Computed values

We ran DFT-r2SCAN on the Ba_La defect in La₂PdCu₃As₄ (space group P4̄m2) (sublattice concentration 1/8) and found that its ΔE_sub is 0.90 eV.

We ran r²SCAN+D3(BJ) on Ti substituting for In (site 7 of 7) in In7NP3As3 (space group Imm2) (1 in 14) (remark: doubtful: it includes the strain energy of another functional's geometry) and found that its ΔE_sub is -0.11 eV.

We ran DFT-PBEsol on the Ti_Sc defect in Sc₂CoAl₈ (space group P4/mmm) (sublattice concentration 1/8) and found that its ΔE_sub is 0.41 eV.

We ran MACE-MPA-0 (machine-learned potential) on the In_Si defect in reidite (zirconium orthosilicate) (space group I4₁/a) (sublattice concentration 1/10) and found that its ΔE_sub is 5.64 eV.

When the Fe_Ir defect (site 1 of 3) in La₂Ir₄RhGe₃ (space group C222) (sublattice concentration 1/12) is calculated with DFT-PBEsol (remark: doubtful: it relaxed to a cell whose proportions differ from the given one's by over 8%), the ΔE_sub is 1.01 eV.

We ran MACE-MPA-0 (machine-learned potential) on the Rh_Li defect (site 2 of 2) in hexagonal dilithium peroxide (space group P6₃/mmc) (sublattice concentration 1/16) and found that its ΔE_sub is 1.67 eV.

We ran DFT-r2SCAN on Te substituting for P (site 2 of 6) in WMo3P6As2 (space group Cm) (1 in 18) and found that its ΔE_sub is 2.50 eV.

When the Cl_Br defect in caesium hexafluorobromate (space group R3̄m) (sublattice concentration 1/4) is calculated with DFT-HSE06 (remark: doubtful: it includes the strain energy of another functional's geometry), the ΔE_sub is 2.81 eV.